Calculated properties

S at the N position in AlNZr₃ [Cmcm] (1 in 6) was studied in N12, where its density of states within about 0.4 eV of the Fermi energy equals 0.581 states/eV per atom.

Hf at the Ba position in BaLaO₅Ti₂ [P4/mmm] (1 in 4) was studied in r²SCAN, where its density of states within about 0.4 eV of the Fermi energy equals 0.486 states/eV per atom.

Ag₃Ba₅ [Fmmm] was studied in r²SCAN, where its density of states within about 0.4 eV of the Fermi energy equals 0.976 states/eV per atom.

Ag₃GeS₄ [Pmn2₁] was studied in r²SCAN, where its density of states within about 0.4 eV of the Fermi energy equals 0.595 states/eV per atom.

Within HSE03, Au at the Pd position (10-fold site) in As₄Co₂Pd₂Ti₃ [Pm] (1 in 6) is found to have a density of states within about 0.4 eV of the Fermi energy of 0.385 states/eV per atom.

Within GGA-PBEsol, Si substituting for C in TiNb2C2 [C2/c] (1 in 12) is found to have a density of states within about 0.4 eV of the Fermi energy of 0.538 states/eV per atom.

S at the Te position (site 1 of 3) in Sn₄Te₅ [P-3m1] (5% S) was studied in LDA, where its density of states within about 0.4 eV of the Fermi energy equals 0.492 states/eV per atom.

Within GGA-PBEsol, NiPtV₆ [Pm-3] is found to have a density of states within about 0.4 eV of the Fermi energy of 1.263 states/eV per atom.

Ni2Pt2Al5Si3 [Fmm2] was studied in OFR2, where its density of states within about 0.4 eV of the Fermi energy equals 0.323 states/eV per atom.

A neutral Si vacancy in CaCo2SiP [I4mm] (25-atom cell) was studied in r²SCAN, where its density of states within about 0.4 eV of the Fermi energy equals 0.519 states/eV per atom.

In at the Mg position in Ca₂MgNi₄Sb₃ [P-4m2] (1 in 4) was studied in GGA-PBEsol, where its density of states within about 0.4 eV of the Fermi energy equals 0.584 states/eV per atom.

B at the Te position (site 2 of 2) in mitrofanovite Pt₃Te₄ [R-3m] (1 in 16) was studied in r2SCAN-L, where its density of states within about 0.4 eV of the Fermi energy equals 0.372 states/eV per atom.